First-principles data

Within HSE06+D3, WBSe3 (space group R3m) is found to have a formation enthalpy of -0.47 eV per atom.
Within DFT-HSE06, Hf3GeO8 (space group I-42m) is found to have a calculated direct gap Eg^dir of 6.57 eV.